formula	space group	system	theory	remark	result
Ti4ZnInN2 (titanium zinc indium nitride)	P-6m2, #187	neutral Zn on the In site, 32-atom cell, from the pure elements	DFT-HSE06	doubtful: it includes the strain energy of another functional's geometry	formation energy -0.06 eV
MgLaSi2	I41/amd	(110) surface, 7.6 Å film	r2SCAN+SOC	doubtful	density of states within about 0.2 eV of the Fermi level 0.336 states/eV per atom
TiVS4 (titanium vanadium sulfide)	I41md, #109	-	DFT-HSE06	doubtful: it includes the strain energy of another functional's geometry	energy of mixing from TiS2 and VS2 in the P42/mnm structure 31.94 meV/atom
La-Pd-Cu-Sn compound La2PdCu3Sn4	C222, #21	-	DFT-HSE06	-	density of states within about 0.4 eV of the Fermi level 0.356 states/eV per atom
Au-Cu compound Au3Cu	Pm-3m, #221	Bi-on-Au substitution, 1 in 24	optB86b-vdW	doubtful	density of states within about 0.4 eV of the Fermi level 0.320 states/eV per atom
NiAsO4	I41md, #109	-	PET-OMat-S (machine-learned potential)	doubtful: the cell is unstable against strain in DFT	shear modulus (Hill average) 92.05 GPa; Young's modulus (Hill average) 229.1 GPa; elastic constant C11 303.9 GPa; elastic constant C12 -4.34 GPa; elastic constant C13 106.3 GPa; elastic constant C33 374.4 GPa
Ca-Mg-La compound Ca3Mg4La	P4/mmm, #123	(1 1 0) surface, 8.3 Å film	r2SCAN+SOC	doubtful: it includes the strain energy of another functional's geometry	surface energy 0.68 J/m²
Sc-Au compound ScAu3	Pmmn, #59	(0 0 1) surface, 14.9 Å film	TM	-	work function 4.44 eV
Au-Al compound Au3Al2	Pnma, #62	-	DFT-PBEsol	-	lowest optical phonon at the zone centre (negative if imaginary) 34.96 cm⁻¹
La8PtAs3Te4	R-3m, #166	neutral As-site vacancy, 32-atom cell, from the pure elements	DFT-PBEsol	-	formation energy 3.92 eV
La2AgSi3 (lanthanum silver silicide)	P-6m2, #187	(11-20) surface, 8.4 Å film	DFT (LDA)	doubtful: it includes the strain energy of another functional's geometry	surface energy 1.24 J/m²
Ba2N6BrCl	Pm	-	MACE-MPA-0 (machine-learned potential)	-	volume 21.0 Å³ per atom
Y-Ni-Bi compound Y5Ni2Bi	Fmmm, #69	neutral native Ni interstitial, 32-atom cell	DFT-HSE06	-	density of states within about 0.4 eV of the Fermi level 0.703 states/eV per atom
Cd2SnPbAs2Sb2	P1, #1	-	DFT-r2SCAN	-	formation energy -0.08 eV per atom
Pd3Ni3GeSi2	P31m	Co substituting for Si, 1 in 6	DFT-r2SCAN	doubtful: it includes the strain energy of another functional's geometry	substitution energy 2.34 eV
KNaTlPO4	I-4, #82	-	DFT-r2SCAN	doubtful	hole mass (harmonic mean over directions) 1.409 m_e
MoInO4 (molybdenum indium oxide)	Cmmm, #65	-	DFT-HSE06	doubtful	electron effective mass 1.27 electron masses
BaSr5O6 (barium strontium oxide)	C2/m, #12	(0 1 0) surface, 16.5 Å film	DFT-PBEsol	-	ionization energy 3.13 eV
MgRuCoSi	F-43m	(110) surface, 10.3 Å film	DFT-PBEsol	-	work function 4.28 eV
ZrNiBi	F-43m	-	DFT (LDA)	-	calculated band gap 0.00 eV
Au-Sn compound Au9Sn	C2/m, #12	(1 0 0) surface, 18.6 Å film	DFT (LDA)	-	density of states within about 0.2 eV of the Fermi level 0.284 states/eV per atom
Nb2W2O11	R-3m	-	HSE06+D3	-	calculated band gap 3.72 eV
Zr2PtGe (zirconium platinum germanide)	P21/m, #11	(0 1 0) surface, 7.8 Å film	DFT (LDA)	doubtful: it includes the strain energy of another functional's geometry	surface energy 2.06 J/m²
Pd6AlSn2	P-62m	Zn substituting for Sn, 8.33% Zn	DFT-PBEsol	-	density of states within about 0.4 eV of the Fermi level 0.360 states/eV per atom
CoGe2 (cobalt germanide)	C2/m, #12	(1 0 0) surface, 14.4 Å film	DFT-r2SCAN	-	surface energy 1.11 J/m²
Rh2AgZn3	P4/mmm	(110) surface, 8.6 Å film	WC	doubtful: it includes the strain energy of another functional's geometry	surface energy 1.86 J/m²
ScIn2N3 (scandium indium nitride)	Immm, #71	(0 1 0) surface, 4.6 Å film	DFT-r2SCAN	-	surface energy 1.00 J/m²
Sn2Ge5C	Pm, #6	neutral H interstitial defect, 32-atom cell, from the pure elements	DFT-HSE06	doubtful: it includes the strain energy of another functional's geometry	formation energy -0.22 eV
YNbNi2Sn2	R3m	neutral Sn interstitial, 24-atom cell, from the pure elements	LAK	doubtful: it includes the strain energy of another functional's geometry	formation energy 3.71 eV
Ca2NCl	P63/mmc, #194	-	DFT-PBEsol	-	formation energy -1.67 eV per atom
Y-Zn-Al compound Y2ZnAl	P4/mmm, #123	(1 1 0) surface, 5.0 Å film	DFT-HSE06	doubtful	density of states within about 0.2 eV of the Fermi level 0.839 states/eV per atom
TiMoSeTe3	P3m1, #156	neutral Te-site vacancy (site 2 of 6), 36-atom cell	LAK	doubtful: the cell, or its vacuum, may be too small for this result	density of states within about 0.4 eV of the Fermi level 0.277 states/eV per atom